Simulation summary

clean Si0.5Ge0.5(001)-2×1, reaction Si2H6(g) → Si2H5* + H* (dissociative adsorption) at the two atoms of one dimer (bare Si and bare Si), 2.46 nm² cell by RPBE//r²SCAN+rVV10 (remark: not checked against measurements; one random arrangement of the alloy) -> E_ads of the unreacted molecule (negative = bound) 0.18 eV, reaction energy relative to the separated reactants -1.52 eV